DFT results

Au3CuIn2 intermetallic, thin film exposing the (110) face, ~8 Å thick, outermost In replaced by Sn / DFT (PBEsol) / density of states within about 0.2 eV of the Fermi energy: 0.423 states/eV per atom
MnP-type nickel monosilicide(001) slab, 13.8-Å-thick slab / DFT (PBEsol) / density of states within about 0.2 eV of the Fermi energy: 0.400 states/eV per atom
lanthanum iridium nickel arsenide LaIrNiAs2 in P4/nmm / DFT (PBE) / density of states within about 0.2 eV of the Fermi energy: 0.525 states/eV per atom
WGeSi(100) slab in I4mm, 8.1-Å-thick slab / DFT (PBE) / density of states within about 0.2 eV of the Fermi energy: 0.542 states/eV per atom
TaNbCN in R3m / RPBE / density of states within about 0.2 eV of the Fermi energy: 0.295 states/eV per atom / average v_F: 7.882 10⁵ m/s
TiPt3 intermetallic, thin film exposing the (111) face, ~9 Å thick / DFT (LDA) / density of states within about 0.2 eV of the Fermi energy: 0.506 states/eV per atom
fluorite-type cobalt disilicide(111) slab in Fm-3m, 15.3-Å-thick slab / DFT (LDA) / density of states within about 0.2 eV of the Fermi energy: 0.472 states/eV per atom
tungsten phosphide in P-6m2 / revPBE / density of states within about 0.2 eV of the Fermi energy: 0.373 states/eV per atom / average v_F: 6.961 10⁵ m/s
delta′-niobium nitride(11-20) slab in P6_3/mmc, 7.4-Å-thick slab / DFT (PBE) / density of states within about 0.2 eV of the Fermi energy: 0.525 states/eV per atom
Mn3Sn in P63/mmc / DFT (LDA) (remark: doubtful) / density of states within about 0.2 eV of the Fermi energy: 1.311 states/eV per atom / spin polarisation of the electronic states near the Fermi level: 55.41 %
Ni2GeSi in Pmn21, (010) surface, 5.2 Å film / DFT (LDA) / density of states within about 0.2 eV of the Fermi energy: 0.627 states/eV per atom
SiPb in P63mc / DFT (PBE) (remark: doubtful) / density of states within about 0.2 eV of the Fermi energy: 0.074 states/eV per atom
CoNiSi4 in R-3m, (11-20) surface, 5.7 Å film / DFT (PBE) / density of states within about 0.2 eV of the Fermi energy: 0.588 states/eV per atom
L10 NiPt in P4/mmm, (110) surface, 15.4 Å film / DFT (LDA) / density of states within about 0.2 eV of the Fermi energy: 1.731 states/eV per atom / spin polarisation of the electronic states near the Fermi level: -49.82 % / maximum atom-resolved spin moment: 0.745 μ_B
Ni3Fe intermetallic in Pmmn, (100)-oriented surface, 4.0-Å-thick slab / DFT (PBEsol) / density of states within about 0.2 eV of the Fermi energy: 1.270 states/eV per atom / spin polarisation of the electronic states near the Fermi level: -69.10 % / maximum atom-resolved spin moment: 2.864 μ_B
PtPd2 intermetallic in I4/mmm, (001)-oriented surface, 5.9-Å-thick slab / WC / density of states within about 0.2 eV of the Fermi energy: 2.267 states/eV per atom
CeSn3 intermetallic in Pm-3m, (111)-oriented surface, 10.9-Å-thick slab / r2SCAN+D3(BJ) / density of states within about 0.2 eV of the Fermi energy: 1.489 states/eV per atom
AuIn2Sn2 in Fmm2, (010) surface, 9.7 Å film / DFT (PBEsol) / density of states within about 0.2 eV of the Fermi energy: 0.442 states/eV per atom
tungsten rhenium selenide WReSe4 in P-1, two-dimensional (2D) nanosheet, 2-layer / PBE+D3(BJ) (remark: doubtful: the cells may differ in a second way, such as a distortion that only some of them made, so their differences needn't come from the stated change) / density of states within about 0.2 eV of the Fermi energy: 0.202 states/eV per atom
silver selenide AgSe in F-43m / DFT (PBE) / density of states within about 0.2 eV of the Fermi energy: 0.942 states/eV per atom / average v_F: 4.790 10⁵ m/s
TiNiGeV(100) slab in Pmn2_1, 8.4-Å-thick slab / DFT (PBEsol) (remark: doubtful) / density of states within about 0.2 eV of the Fermi energy: 1.020 states/eV per atom / spin polarisation of the electronic states near the Fermi level: 3.83 % / maximum atom-resolved spin moment: 1.147 μ_B
rock-salt TiN in Fm-3m, (001) surface, 4.2 Å film / DFT (PBE) / density of states within about 0.2 eV of the Fermi energy: 0.572 states/eV per atom
RhBi intermetallic, thin film exposing the (10-10) face, ~7 Å thick, outermost Bi replaced by Zn / DFT (PBE) (remark: doubtful) / density of states within about 0.2 eV of the Fermi energy: 0.523 states/eV per atom
Zr4CN3(010) slab in C2/m, 6.5-Å-thick slab / DFT (PBE) / density of states within about 0.2 eV of the Fermi energy: 0.459 states/eV per atom
titanium niobium carbide TiNbC2 in R-3m, (11-20)-oriented surface, 6.2-Å-thick slab / DFT (PBEsol) / density of states within about 0.2 eV of the Fermi energy: 0.555 states/eV per atom
tin germanide SnGe2 in P3m1 / DFT (r2SCAN) / density of states within about 0.2 eV of the Fermi energy: 0.036 states/eV per atom
fluorite-type Al2Cu / DFT (PBEsol) / density of states within about 0.2 eV of the Fermi energy: 0.280 states/eV per atom / average v_F: 11.46 10⁵ m/s
γ-molybdenum monocarbide(11-20) slab in P-6m2, 5.8-Å-thick slab / DFT (PBE) / density of states within about 0.2 eV of the Fermi energy: 0.577 states/eV per atom
SrIn2Al2 intermetallic in Imm2, (100)-oriented surface, 9.4-Å-thick slab / DFT (PBE) / density of states within about 0.2 eV of the Fermi energy: 0.485 states/eV per atom
Fe3Co intermetallic in Cmmm, (010)-oriented surface, 5.9-Å-thick slab / DFT (PBEsol) (remark: doubtful) / density of states within about 0.2 eV of the Fermi energy: 0.903 states/eV per atom
tantalum vanadium carbide TaVC2 in P4/mmm, (110)-oriented surface, 6.5-Å-thick slab / DFT (PBEsol) / density of states within about 0.2 eV of the Fermi energy: 0.638 states/eV per atom
Fe4Co in C2/m, (100) surface, 3.5 Å film / DFT (r2SCAN) (remark: doubtful) / density of states within about 0.2 eV of the Fermi energy: 1.809 states/eV per atom